Task: estimate the PBEsol result for the band of the Hf-O stretch of O bonded to Hf and La (mixed with the motion of the slab's own bonds; one mode per cell) at the reacting site after the step La-O-H* + Hf(NMe2)4 → La-O-Hf(NMe2)3* + HNMe2 (earlier: LaCp3 binds at O-H and loses Cp as CpH, then H2O replaces the grafted group's Cp with OH, releasing CpH (twice)) on OH-terminated α-cristobalite SiO2(101) with 4.9 single Si-OH groups per nm² (1.6 nm² supercell) (remark: not checked against measurements; another conformer than in r2SCAN+rVV10; other bonds also changed, which the equation doesn't show; the product may have lower forms; less sure, as it couples to atoms that were held).
Answer: infrared intensity (per cell, field normal to the surface) 190 km/mol